First-principles data

crystal	symmetry	case	functional	remark	result
gas-phase reaction IrCp(CO)(PF3) → IrCp(PF3) + CO	-	-	a collision-limit estimate on ωB97M-V//PBE0-D3(BJ)	not checked against measurements	log10(k∞,max/s⁻¹) at 200 °C -12.2; log10(k∞,max/s⁻¹) at 300 °C -6.8; log10(k∞,max/s⁻¹) at 400 °C -3.1
HfSiO4	I41/amd	vacancy of O next to interstitial H, charge -1, C1 symmetry, local vibrational mode: the highest of 2	RPBE at r2SCAN's lattice	-	ν_harm 1502 cm^-1
Cu2HgSnTe4	I-42m	r2SCAN structure	PBEsol + Boltzmann transport with a constant relaxation time	the same calculation in r2SCAN missed its lab check on Hall coefficients for a constant mean free path; without dispersion, so weakly bound layers or chains may lie too far apart; its Fermi surface is small, so slight doping could change this greatly; it has a gap, or nearly one, in some functional, so may be no metal	low-field ordinary Hall constant at 295 K for a field applied along the a direction (positive if hole-like) -339 ×10⁻¹⁰ m³/C; ordinary part of the weak-field Hall coefficient at 295 K for H//c (RH < 0 if electron-like) -431 ×10⁻¹⁰ m³/C; low-field ordinary Hall constant at 295 K, averaged over field directions (positive if hole-like) -370 ×10⁻¹⁰ m³/C
amorphous indium gallium zinc oxide with an atomic ratio of In:Ga:Zn = 1:1:2	-	O atom (bonded to 1 In, 1 Ga and 1 Zn; 3.45 Å from the defect) at interstitial H (charge +1; as a hydroxyl; nearest metals Zn at 2.3 Å, Zn at 2.5 Å, Ga at 2.5 Å, In at 2.9 Å and Ga at 3.0 Å)	r2SCAN	not checked against measurements; a learned potential made the glass; without the cell's charged background, about 0.2 eV higher per unit of positive charge; with the core hole its sign may differ	O 1s binding energy shift in the initial-state approximation, relative to the O mean in the pristine film -0.30 eV; defect-induced initial-state shift in the O 1s binding energy of the same atom 0.18 eV
gas-phase dissociation Sc(MeCp)2⁺ → Sc(MeCp)⁺ + MeCp	-	-	ωB97M-V//ωB97X-D3(BJ)	not checked against measurements	E_diss at 0 K 4.76 eV
C2H5* dissociation to CH3CH* + H* on Si-terminated PtSi(011) (cell axes ordered b < a < c)	-	-	r2SCAN+rVV10//rev-vdW-DF2	the same calculation in rev-vdW-DF2 missed its lab check	activation barrier relative to the adsorbed reactant 1.90 eV
monoclinic InGaZnO4	P2/m, no. 10	silicon–nitrogen complex (SiGa–NO), Ga/Zn row ordering, q = +2, O site with Ga–O = 1.90 Å (×2) and Zn–O = 1.99–2.34 Å (×2)	r2SCAN	-	QTAIM charge of a single O atom 3.2 Å away from the defect centre -1.29 e; QTAIM charge of a single O atom 3.4 Å away from the defect centre -1.29 e; QTAIM charge of a single Ga atom 3.5 Å away from the defect centre 1.91 e; avg. Bader charge (2 O sites, 3.5 Å from defect center) -1.28 e; QTAIM charge of a single In atom 3.5 Å away from the defect centre 1.95 e; QTAIM charge of a single Zn atom 3.5 Å away from the defect centre 1.32 e
amorphous HfO2 film surface carrying 6.7 fluorine atoms per nm²	-	etch step *HfF5 + *O + HF(g) + H2O(g) → *HfF5-F + *O-H + H2O(g) (HF splitting its H-F bond over HfF5 and O, with H2O as the proton's relay), at a site where one Hf atom starts bonded to F at 1.89, F at 2.06, F at 2.09, F at 2.15, F at 2.16, O at 1.96 Å, 1.19 nm² cell	transition-state theory on r2SCAN+rVV10	not checked against measurements; a barrierless path may exist; a higher saddle may lie on the way; a lower path may exist; one patch of a glass that a learned potential made; one site of one small amorphous model; the products lie above the transition state; the saddle may be that of another motion; the surface is metastable, as it has a lower form	log10 k (k in s⁻¹) at 25 °C, starting from the adsorbed state -1.2; log10 k (k in s⁻¹) at 250 °C, starting from the adsorbed state 5.2; log10 k (k in s⁻¹) at 600 °C, starting from the adsorbed state 8.6
SiCl2* decomposition to SiCl* + Cl* over Ni/Si-terminated NiSi(111) with 13.0 atoms/nm² of predeposited silicon	-	in-plane cell area 1.16 nm²	r2SCAN+rVV10//rev-vdW-DF2	the same calculation in rev-vdW-DF2 missed its lab check on clean surfaces' barriers	activation barrier relative to the adsorbed reactant 0.68 eV; reverse barrier height, Eb,rev, from products at infinite separation on the surface 0.95 eV; transition-state energy referenced to the vapour-phase reactant -1.63 eV; difference in gas-referenced transition-state energy between the covered and clean surfaces (covered − clean) 0.83 eV
benzaldehyde adsorbed on amorphous SiO2 with 4.1 OH per nm²	-	non-dissociative adsorption, θ = 0.69 nm⁻²	rev-vdW-DF2//r2SCAN+rVV10	the same calculation in r2SCAN+rVV10 missed its lab check; one small patch, and a learned potential made the glass; the surface is metastable, as it has a lower form; at best metastable, as a reacted form is lower in r2SCAN+rVV10	Ead (negative values indicate attraction to the surface) -1.26 eV
monoclinic HfZrO4	Pc, no. 7	titanium substituting for hafnium (TiHf), ordered alloy, ground-state structure in each charge state	DD-r2SCAN	the supercell may bias an open shell's anisotropy; not checked against measurements	∂E^f/∂ε_biax, (001) plane, tensile ε > 0, q = -2, EF = VBM -52 meV/%; formation energy strain slope, uniaxial tension ∥ [100], q = -2, EF − E_VBM = 0 35 meV/%
interstitial N at the Σ9 (114)[1-10] symmetric tilt grain boundary in bcc Mo	-	one N atom per 0.21 nm² of boundary, pulled along its normal at 0 K with the lateral lattice held, 36-site bicrystal 4.5 Å across at its narrowest with boundaries 14 Å apart, strain counted from the clean bicrystal's length, tension positive	PBEsol	not fully relaxed	normal stress at 18% elongation 15.0 GPa
fluorite-type CoSi2	Fm-3m	interstitial He, in the lowest form on its migration path	PBEsol	not checked against measurements	relaxation volume ΔV_rel 3.4 Å^3
the gas-phase reaction AsH2(OEt) → AsH3 + MeCHO	-	-	ωB97M(2)//PBE0-D3(BJ)	not checked against measurements	single-step enthalpy barrier at 298 K 289.3 kJ mol⁻¹
the gas-phase reaction Ag(iPrCp) → Ag + iPrCp	-	-	a collision-limit estimate on r2SCAN-D4//PBE0-D3(BJ)	not checked against measurements	log10(k∞,max/s⁻¹) at 200 °C 1.5; log10(k∞,max/s⁻¹) at 300 °C 4.1; log10(k∞,max/s⁻¹) at 400 °C 6.0
formation of V(O)(OH)2(OP(O)(OH)2) and V(O)(OH)3 from V(O)(OH)2(OV(O)(OH)2) and H3PO4 in water	-	1 M undissociated species in pure water, implicit solvent only	PBE0-D3(BJ)/SMD//B3LYP-D4	checked against only a few measurements	reaction free energy at 25 °C 7.1 kJ mol⁻¹
gas-phase dissociative electron attachment e⁻ + Sb(OEt) → Sb + OEt⁻	-	-	r2SCAN-D4//ωB97X-D3(BJ)	not checked against measurements	thermochemical threshold Eth(0 K) 0.88 eV
organosilicate glass (SiCOH) with one methyl group to three Si (modelled as Si30C10O55H30)	-	one CO molecule	rev-vdW-DF2 on r2SCAN+rVV10 geometries	not checked against measurements; the glass is a bond-switching model; in some cells the gas only turns or shifts at the saddle, or the top is approximate, as no saddle converged, or a lower site may be missing, or a lower path may be missing	activation energy for diffusion, from the most stable site to the top of the easiest path through the glass (median of 5 cells) 0.78 eV
AlN(10-10) passivated with one NH2 group on every outermost Al and one H atom on every outermost N	-	band of the N-H stretch of weakly hydrogen-bonded NH bonded to three Al (one mode per cell) at the reacting site before the step N-H* + MoO2Cl2 → N-MoO2Cl* + HCl, in-plane cell area of 0.9 nm²	rev-vdW-DF2	-	average length of the bonds undergoing the stretching vibration 1.040 Å
[Fe(NH3)2(H2O)4]^2+ + NH3 <=> [Fe(NH3)3(H2O)3]^2+ + H2O (aqueous)	-	-	ωB97M-V/C-PCM//B3LYP-D4 with no outer waters	the same calculation in ωB97M-V/SMD missed its lab check	log K for binding at 25 °C 3.5
the first transition state in the aqueous cleavage of the Ga-O bond of GaF2(H2O)-OGa(OH)2(H2O) (a cluster model of Ga2O3) by F⁻	-	3 further explicit waters, etchant at 1 mol/L, a path on which the metal first binds the new group; at this point: Ga-F forms	B3LYP-D4/C-PCM	-	Ga–O distance to the leaving group 1.902 Å; magnitude of the imaginary vibrational frequency 107 cm^-1; Ga-F distance (forming bond) 2.604 Å; ∠(incoming group···central atom–leaving group) 64 °
gaseous GeMe3	-	name: trimethylgermanium	ωB97M-V without VV10//ωB97X-D3(BJ)	not checked against measurements	mean static electronic polarisability 11.3 Å^3
epitaxial Al0.5Ga0.5N constrained to the in-plane lattice of its GaN(0001) substrate	-	N atom (bonded to 1 Al at 1.90 Å and 3 Ga at 1.96 Å; 1.0 Å into the Al0.5Ga0.5N from the interface at the Ga face (0001) of GaN) in a stack	r2SCAN ΔSCF on HSE06 geometries	atoms' shifts narrowly missed their lab check; one small model of the interface; the alloy is an ordered stand-in; includes this model's interface dipole	N 1s BE shift (reference: mean peak position inside the GaN) 0.04 eV
(0001) face of ruthenium with 25% of its hcp hollows filled by oxygen in a 2×2 superstructure	-	surface Ru atom (bonded to O and 9 Ru, and to Cl of the adsorbate; 1.1 Å below the adsorbate-free surface's top heavy atom; one of 4 alike) beside reacted Si2Cl6 (split into Cl4Si2 (on O and Ru) and 2 × Cl (on Ru)), adsorbate coverage of 0.99 per nm²	r2SCAN on r2SCAN+rVV10 geometries	other products may be lower	ground-state Bader charge of Ru 0.36 e; Bader atomic charge q(Ru) in the core-hole final state, hole charge counted 0.04 e
CH2CHCHN(CH2)CH2* → CH2NCH2* + CH2CHCH* on Si-terminated NiSi2(111)	-	-	RPBE//rev-vdW-DF2	-	activation barrier relative to the adsorbed reactant 1.33 eV
bixbyite In2O3	-	sulfur substituting for oxygen (SO), defect charge of 0	r2SCAN	such values missed their lab check	initial-state O 1s core-level binding-energy shift relative to the perfect crystal (single atom 2.9 Å from the defect center, lower value of the 2 inequivalent sites at that distance) -0.17 eV; initial-state O 1s core-level shift (CLS, binding-energy scale) from pristine bulk for one atom in the shell 2.9 Å from the defect center, higher in value of the shell's 2 site classes -0.08 eV; O 1s ΔBE (initial state, defective minus perfect crystal, 2-atom average at 3.0 Å from the defect center) -0.14 eV; O 1s binding energy shift relative to defect-free bulk in the initial-state approximation (single atom 3.1 Å from the defect centre) -0.02 eV; O 1s binding energy shift relative to defect-free bulk in the initial-state approximation (single atom 3.2 Å from the defect centre) -0.02 eV; O 1s binding energy shift relative to defect-free bulk in the initial-state approximation (single atom 3.3 Å from the defect centre) -0.09 eV
TaClBr + Br⁻ channel of DEA to gaseous TaClBr2	-	-	r2SCAN-D4//ωB97X-D3(BJ)	not checked against measurements; a ground state's spin is unsure	thermochemical threshold Eth(0 K) 0.84 eV
zinc-blende GaSb	F-43m	Hf on Ga's site	HSE06	an unsure finite-size correction; spin-orbit coupling matters here, and is left out; less sure for a partly filled d or f shell; a charge may not be stable; this method missed its lab check	transition level ε(+1/0) measured from the VBM 0.80 eV; transition level ε(+1/0) measured down from the CBM 0.07 eV; transition level ε(0/-1) measured from the VBM 0.83 eV; transition level ε(0/-1) measured down from the CBM 0.05 eV
beta-ZrF4 (100)	-	reaction Zr(acac)3* + F* → Zr vacancy + ZrF(acac)3(g) at a top Zr atom (originally bonded to 6 F), surface area of 1.54 nm² per cell	RPBE//r2SCAN+rVV10	not checked against measurements; a state may be metastable; crowded by its periodic images	energy required for desorption of the etch product -1.34 eV
180° domain wall on the (31-40) plane in wurtzite InN	-	kinked IDB*, kink spacing 3½ cells, migrating by kink motion	HSE06 on r2SCAN+rVV10 geometries	not checked against measurements; small changes of the gap are unreliable	calculated E_gap (of a single domain, on the supercell's k-mesh) 0.72 eV; calculated E_gap (with the walls, on the supercell's k-mesh) 0.75 eV; E_VBM − E_VBM(single domain) 0.00 eV; conduction-band edge shift relative to a single domain 0.04 eV
gas-phase reaction Ir(CH2CHCH2)(CO)3 + HCOOH → Ir(HCOO)(CO)3 + CH3CHCH2	-	-	r2SCAN-D4//ωB97X-D3(BJ)	the same calculation in ωB97M-V missed its lab check on transition metals' reaction enthalpies	molar reaction enthalpy ΔrH at T = 298 K -17.0 kJ mol⁻¹
gaseous nHexNH2	-	name: hexylamine	r2SCAN-D4//ωB97X-D3(BJ)	-	IE_ad 8.08 eV